First-principles data

Calculations on Ga3AlN3As (space group P3m1, trigonal) with vdW-DF-C09 yield a density of states within about 0.2 eV of the Fermi energy of 0.156 states/eV per atom.
With r²SCAN, we obtain for an atomically thin sheet of HfTiS2Se2 (remark: doubtful: it includes the strain energy of another functional's geometry) a formation energy per atom of -1.52 eV atom⁻¹.